crystal, symmetry, method, result
BaZn2GaAl, I4mm, r²SCAN, mean Bader atomic volume of barium 26.3 Å3; mean Bader atomic volume of zinc 21.1 Å3; mean Bader atomic volume of gallium 24.3 Å3; mean Bader atomic volume of aluminum 18.7 Å3
Sc4AgAu3, R-3m, r²SCAN, colour parameter L* 64; colour parameter a* 15; color parameter b* 4; chroma (C*ab) 16
Sr3SbP, Pnma, r2SCAN+rVV10, volume 36 Å3/atom
Fr2NaHgF6, Fm-3m, r²SCAN, unscreened free-carrier plasma energy ħω_p 0.67 eV; lowest plasmon energy ħω_pl 0.57 eV; transparency window width above the plasmon energy 1.21 eV; solar-weighted absorptance of an optically thick sample 89 %; visible light transmittance of a 10 nm film 88 %; average interband contribution to Im(ε) in the 800–2500 nm range 0.23
CaSc2O4, Cmcm, HSE06, computed Eg^dir 4.69 eV; computed Eg^SOC 4.48 eV
TiNiBi, Pmma, r2SCAN+rVV10, wavelength at the reflectance minimum 560 nm; reflectance at the dip minimum 51 %
Ba3Fe2ZrO9, P-3m1, HSE06, computed Eg (one spin channel) 2.58 eV
Ag2TaSe4, P-42m, r2SCAN+rVV10, 400–700 nm absorption cross section per volume of a sphere in water in the small-particle limit 3.9 μm²/μm³; 700–1350 nm absorption cross section per volume of a sphere in water in the small-particle limit 5.4 μm²/μm³
K2AgVS4, Fddd, r2SCAN+rVV10, m*_DOS (electrons) 5.6 m_0; Nc at 300 K 3.3e+20 cm⁻³; gap to the next-higher conduction band 0.00 eV; effective mass (holes) 1.3 m_0; valence band DOS mass 2.2 m_0; Nv at 300 K 8.3e+19 cm⁻³
bismuth scandate, Pnma, r²SCAN, "c-axis hole effective mass 3.5 m_0; hole eff. mass (b direction) 3.6 m_0; m*h,a 3.8 m_0"
CoAl4, Cmmm, r²SCAN, Vzz(Co) -4.69 ×10²¹ V/m²; EFG asymmetry parameter η at the Co site 0.88; magnitude of the Co quadrupole coupling constant 47.6 MHz; highest Co NQR frequency 9.36 MHz
Co2Ni3, R-3m, r²SCAN, reflectance at 450 nm 65 %; reflectance at 550 nm 63 %; reflectance at 633 nm 66 %; reflectance at 650 nm 67 %
Na2ZnTi3O8, R3m, r²SCAN, average net Bader charge per Na atom 0.89 e; average net Bader charge per Zn atom 1.31 e; average net Bader charge per Ti atom 2.32 e; average net Bader charge per O atom -1.26 e
ScHf3Zr3, P63/m, r²SCAN, volume 23 Å3/atom
RbNaMgP2O7, Pna21, r²SCAN, VB1–VB2 splitting 0.00 eV
Y2IrSn, P4/mmm, r²SCAN, ε′(633 nm) -2.4; Im(ε) at 633 nm 18